Calculated properties

interstitial H2 molecule in amorphous In-Ga-Zn oxide (In:Ga:Zn = 4:2:3), mean over sites beside voids; r2SCAN + transition-state theory (remark: a learned potential made the glass; not checked against measurements); log10 of the per-second rate of H2 relocation over the lowest barrier, 0 charge state, 100 °C: -7.9; log10 of the per-second rate of H2 relocation over the lowest barrier, 0 charge state, 250 °C: -2.0; log10 of the per-second rate of H2 relocation over the lowest barrier, 0 charge state, 400 °C: 1.2
porous OSG (SiCOH) with CH3/Si = 2/3 (Si27C18O45H54 cell), reaction Si-CH3 + NH3 → Si-NH2 + CH4 of one molecule with one Si-CH3 bond, at one 1.84 Å bond picked for a low transition state and for a low product, with the attacked Si bonded to 3 O and 1 C, and the leaving C to 3 H and 1 Si at angles of 111°, 111° and 111° to the bond, before the molecule comes; r2SCAN+rVV10 (remark: the glass is a bond-switching model); net Bader charge of the silicon atom under attack: 3.15 e; partial charge (Bader) on the leaving C: -0.77 e
alpha-cristobalite SiO2 (101) surface, single silanol coverage 4.9 /nm², reaction O-MoCl4* + NH3 → O-MoCl3(NH2)* + HCl (co-reactant's ligand exchange; following O-H* + MoCl5 → O-MoCl4* + HCl; the grafted Mo is bonded to one O of the surface), 1.63 nm² cell; RPBE//r2SCAN+rVV10 (remark: not checked against measurements); adsorption energy prior to reaction, negative for binding: -0.74 eV; reaction energy after desorption of the gaseous product, relative to the separated reactants: 0.40 eV; reaction energy at the most stable site found, from separated reactants to separated products: 0.08 eV; E_rxn with the gaseous product still adsorbed, relative to the separated reactants: 0.28 eV; E_des of the gaseous product: 0.12 eV
P at the Σ3 (111)[1-10] symmetric tilt grain boundary (coherent twin) in fcc Rh, 1.33 solute atoms per nm²; r2SCAN (remark: this method missed its lab check); energy change on moving the solute from its most stable bulk Rh site to the most stable segregation site (negative if bound): -0.07 eV